First-principles data

According to DFT (PBEsol), Al3In5P2As2Sb4 (space group Cm) has a crystallographic density Dx of 4.966 g/cm3, a mean distance to the closest neighbouring atom of 2.554 Å, an a of 14.20 Å, a unit cell dimension b of 8.541 Å, a lattice parameter c of 10.28 Å and a β (conventional cell) of 133.5 deg.
According to DFT (PBE), NiRuSi4 (space group P4/mmm) has a crystallographic density Dx of 5.276 g/cm3, a mean distance to the closest neighbouring atom of 2.376 Å, an average nearest-neighbor distance around Ni (CN = 8) of 2.362 Å and an average nearest-neighbor distance around Ru (CN = 8) of 2.450 Å.
At the DFT (PBEsol) level, InGaAl2O6 (space group Pm) shows a crystallographic density Dx of 5.159 g/cm3, a mean distance to the closest neighbouring atom of 1.868 Å, an a of 5.986 Å, a unit cell dimension b of 3.052 Å, a lattice parameter c of 12.16 Å and a β (conventional cell) of 104.1 deg.
According to DFT (PBEsol), AlGa3P2As2 (space group Pm) has a crystallographic density Dx of 4.343 g/cm3, a mean distance to the closest neighbouring atom of 2.382 Å, an a of 6.451 Å, a unit cell dimension b of 3.916 Å, a lattice parameter c of 6.782 Å and a β (conventional cell) of 90.00 deg.
At the DFT (PBEsol) level, W2P3N (space group Cm) shows a crystallographic density Dx of 9.188 g/cm3, a mean distance to the closest neighbouring atom of 2.033 Å, an a of 11.00 Å, a unit cell dimension b of 3.199 Å, a lattice parameter c of 5.642 Å and a β (conventional cell) of 120.2 deg.
According to DFT (PBE), KNa (space group Pm-3m) has a crystallographic density Dx of 0.961 g/cm3, a mean distance to the closest neighbouring atom of 4.116 Å, an average nearest-neighbor distance around Na (CN = 8) of 4.116 Å and an average nearest-neighbor distance around K (CN = 8) of 4.116 Å.
According to PBE+D3(BJ), Bi4AsTe2Se2Br (space group Cm) has a crystallographic density Dx of 7.677 g/cm3, a mean distance to the closest neighbouring atom of 2.905 Å, an a of 19.61 Å, a unit cell dimension b of 4.230 Å, a lattice parameter c of 7.385 Å and a β (conventional cell) of 97.59 deg.
At the DFT (PBEsol) level, AlGa7P2As6 (space group Cm) shows a crystallographic density Dx of 4.834 g/cm3, a mean distance to the closest neighbouring atom of 2.407 Å, an a of 13.74 Å, a unit cell dimension b of 7.928 Å, a lattice parameter c of 7.931 Å and a β (conventional cell) of 125.3 deg.
At the DFT (PBE) level, Cd2TeSe (space group P-4m2) shows a crystallographic density Dx of 5.489 g/cm3, a mean distance to the closest neighbouring atom of 2.738 Å, an average nearest-neighbor distance around Te (CN = 4) of 2.829 Å and an average nearest-neighbor distance around Se (CN = 4) of 2.708 Å.
At the DFT (PBEsol) level, vanadium diboride (VB2) (space group Cmmm) shows a crystallographic density Dx of 5.233 g/cm3, a mean distance to the closest neighbouring atom of 1.908 Å and an average nearest-neighbor distance around V (CN = 12) of 2.280 Å. As measured, VB2 (AlB2 type, P6/mmm) has a density of 5.1 g/cm³ (X-ray density).
According to DFT (PBEsol), SrHfSb6 (space group P4/mmm) has a crystallographic density Dx of 7.921 g/cm3, a mean distance to the closest neighbouring atom of 3.184 Å, an a of 5.075 Å, a lattice parameter c of 8.114 Å and an average nearest-neighbor distance around Sb (CN = 8) of 3.253 Å.
According to DFT (PBE), MgMn6AlGa2As3 (space group P-6m2) has a crystallographic density Dx of 6.581 g/cm3, a mean distance to the closest neighbouring atom of 2.565 Å, an a of 5.112 Å, a lattice parameter c of 8.308 Å, an average nearest-neighbor distance around Ga (CN = 6) of 2.562 Å and an average nearest-neighbor distance around Al (CN = 6) of 2.535 Å.
According to DFT (PBE), SnPb2Ge8Si3 (space group Cm) has a crystallographic density Dx of 5.437 g/cm3, a mean distance to the closest neighbouring atom of 2.509 Å, an a of 13.92 Å, a unit cell dimension b of 4.153 Å, a lattice parameter c of 12.74 Å and a β (conventional cell) of 96.20 deg.
At the DFT (PBEsol) level, Mg2Hg2SeS3 (space group Fmm2) shows a crystallographic density Dx of 5.239 g/cm3, a mean distance to the closest neighbouring atom of 2.488 Å, an a of 8.315 Å, a unit cell dimension b of 8.332 Å, a lattice parameter c of 11.44 Å and an average nearest-neighbor distance around S (CN = 4) of 2.502 Å.
At the DFT (PBEsol) level, Cd4Se3S (space group P-43m) shows a crystallographic density Dx of 5.456 g/cm3, a mean distance to the closest neighbouring atom of 2.577 Å, an a of 6.025 Å, an average nearest-neighbor distance around Se (CN = 4) of 2.631 Å and an average nearest-neighbor distance around S (CN = 4) of 2.545 Å.
At the DFT (PBEsol) level, Hf2ZrVN4 (space group Cmmm) shows a crystallographic density Dx of 10.61 g/cm3, a mean distance to the closest neighbouring atom of 2.191 Å, an a of 6.228 Å, a unit cell dimension b of 8.857 Å, a lattice parameter c of 3.150 Å and an average nearest-neighbor distance around Hf (CN = 6) of 2.215 Å.
According to DFT-LDA, Sn3CSi12 (space group I-4m2) has a crystallographic density Dx of 3.578 g/cm3, a mean distance to the closest neighbouring atom of 2.258 Å, an a of 7.719 Å, a lattice parameter c of 10.99 Å, an average nearest-neighbor distance around Sn (CN = 4) of 2.505 Å and an average nearest-neighbor distance around C (CN = 4) of 2.061 Å.
According to DFT (PBEsol), molybdic oxide (MoO3) (space group P4/nmm) has a crystallographic density Dx of 4.268 g/cm3, a mean distance to the closest neighbouring atom of 1.802 Å, an a of 5.266 Å, a lattice parameter c of 4.039 Å and an average nearest-neighbor distance around Mo (CN = 6) of 1.933 Å. Experimentally, MoO3 (Pnma) has a density of 4.7 g/cm³ (298 K).
At the DFT (PBE) level, spinel cobalt(II) orthosilicate shows a crystallographic density Dx of 5.133 g/cm3, a mean distance to the closest neighbouring atom of 1.787 Å, an a of 8.160 Å and an average nearest-neighbor distance around Si (CN = 4) of 1.661 Å. When Co2SiO4 (Fd-3m) is measured, the density is 5.173 g/cm³ (γ (spinel), 296 K, X-ray diffraction) and a = 8.14 Å (spinel, high-pressure phase).
At the DFT (PBE) level, AuP2I (space group Pmma) shows a crystallographic density Dx of 6.173 g/cm3, a mean distance to the closest neighbouring atom of 2.484 Å, an a of 12.89 Å, a unit cell dimension b of 3.677 Å, a lattice parameter c of 4.378 Å and an average nearest-neighbor distance around P (CN = 3) of 2.343 Å.
At the PBE+D3(BJ) level, Bi2SeS2 (space group Pm) shows a crystallographic density Dx of 7.046 g/cm3, a mean distance to the closest neighbouring atom of 2.796 Å, an a of 7.020 Å, a unit cell dimension b of 4.057 Å, a lattice parameter c of 9.567 Å and a β (conventional cell) of 103.9 deg.
At the r2SCAN meta-GGA level, Al4TaNb3O16 (space group Immm) shows a crystallographic density Dx of 5.527 g/cm3, a mean distance to the closest neighbouring atom of 1.938 Å, an a of 6.380 Å, a unit cell dimension b of 6.491 Å, a lattice parameter c of 11.95 Å and an average nearest-neighbor distance around Nb (CN = 6) of 1.980 Å.
According to DFT (PBEsol), ScNi6C2TeS (space group Pm) has a crystallographic density Dx of 6.634 g/cm3, a mean distance to the closest neighbouring atom of 1.991 Å, an a of 6.501 Å, a unit cell dimension b of 3.579 Å, a lattice parameter c of 6.628 Å and a β (conventional cell) of 109.5 deg.
At the DFT (PBEsol) level, MgZn3Cd6In6 (space group P1) shows a crystallographic density Dx of 7.608 g/cm3, a mean distance to the closest neighbouring atom of 2.865 Å, an a of 5.726 Å, a unit cell dimension b of 7.516 Å, a lattice parameter c of 8.337 Å and an average nearest-neighbor distance around Mg (CN = 12) of 3.165 Å.